According to r²SCAN, CuGaBPO6(110) surface in Cc has a surface energy of 0.6 J/m2.

According to r²SCAN, HfCu2As2(01-12) surface in P-3m1 has a surface energy of 0.6 J/m2.

At the r²SCAN level, Ti3Mo2Tc2(151) surface in Cmcm shows a surface energy of 2.7 J/m2.

At the r2SCAN+rVV10 level, the (310) surface of GdAgHg7Cd3Te4Se8 in P1 shows a surface energy of 0.3 J/m2.

At the r²SCAN level, SrHf2ZrN4(0001) surface in R-3m shows a surface energy of 1.1 J/m2.

According to r²SCAN, LiCd12Zn3HTe15(21-31) surface in R3m has a surface energy of 0.3 J/m2.

According to r²SCAN, the (010) surface of CsBa2Au3 in Cmcm has a surface energy of 0.1 J/m2.

According to r²SCAN, MgZn2Be3S6(110) surface in Pna21 has a surface energy of 0.6 J/m2.

According to r²SCAN, BaNiP(11-22) surface in P63/mmc (no spin) has a surface energy of 0.6 J/m2.

At the r²SCAN level, Sr3Ni4Ir2As6(130) surface in Immm (no spin) shows a surface energy of 0.6 J/m2.

According to r²SCAN, Zr9O2N4(10-10) surface in P-3c1 has a surface energy of 2.0 J/m2.

According to r²SCAN, the (110) surface of Ru7PtB16 in Imm2 has a surface energy of 1.7 J/m2.